Calculated properties

formula  space group  case  theory  remark  log₁₀ cv for 50% N trapping at 100 °C (cv in vacancies per host atom)  log₁₀ cv for 50% N trapping at 400 °C (cv in vacancies per host atom)  log₁₀ cv for 50% N trapping at 800 °C (cv in vacancies per host atom)
tetragonal ruthenium(IV) oxide  P4₂/mnm  N trapped at a vacancy of Ru  RPBE on rescaled r2SCAN geometries  not checked against measurements; run without spin, though r2SCAN would give the crystal moments  -34.4  -18.9  -11.7